Calculated properties

Task: estimate the r²SCAN result for Rb2CuZn3F12 in P2_1/m, monoclinic.
Answer: density of states at the Fermi energy 0.26 per eV per atom

Q: What does r2SCAN+rVV10 give for Pt5Bi8I3 in C2/m, monoclinic?
A: The density of states at the Fermi energy is 0.24 per eV per atom.

Task: estimate the r²SCAN result for Co4ZnAl5 in P4/mmm.
Answer: density of states at the Fermi energy 0.23 per eV per atom

Task: estimate the r²SCAN result for Zr2TiNb in Fm-3m, cubic.
Answer: density of states at the Fermi energy 1.04 per eV per atom

Q: What does r²SCAN give for Zr4Ga5Al in P4/m, tetragonal?
A: The density of states at the Fermi energy is 0.49 per eV per atom.

Task: estimate the r²SCAN result for Sr2CuNiN2 in Pmmm, orthorhombic.
Answer: density of states at the Fermi energy 0.26 per eV per atom

Task: estimate the r²SCAN result for Gd3Os in Pnma.
Answer: density of states at the Fermi energy 0.68 per eV per atom

Q: What does r²SCAN give for Gd3Pt2In3 in P-62m, hexagonal?
A: The density of states at the Fermi energy is 0.57 per eV per atom.

Task: estimate the r²SCAN result for Y2AgZn2 in C2/m, monoclinic.
Answer: density of states at the Fermi energy 0.60 per eV per atom

Q: What does r²SCAN give for Ca3Ag3Au2 in P-62m, hexagonal?
A: The density of states at the Fermi energy is 0.32 per eV per atom.

Q: What does r²SCAN give for Sr3MgRh2O9 in P-3m1?
A: The density of states at the Fermi energy is 0.21 per eV per atom.

Task: estimate the r²SCAN result for CoIr3 in C2/m, monoclinic.
Answer: density of states at the Fermi energy 0.80 per eV per atom